r²SCAN run on Co5Si (C2/m) finished: average QTAIM atomic volume of Co = 10.8 Å³, average QTAIM atomic volume of Si = 10.8 Å³
r²SCAN run on K4(O2)6Cl (Im-3) finished: average QTAIM atomic volume of K = 20.9 Å³, average QTAIM atomic volume of Cl = 43.1 Å³, average QTAIM atomic volume of O = 13.8 Å³